- (11-20)-oriented Ba1 Bi2 Li2 Sr1 surface in #164, 4.9 Å thin film: PBEsol conduction band minimum below the vacuum level 2.60 eV
- (100)-oriented Al2 In1 N1 P2 surface in #44, 5.6 Å thin film: PBEsol conduction band minimum below the vacuum level 4.56 eV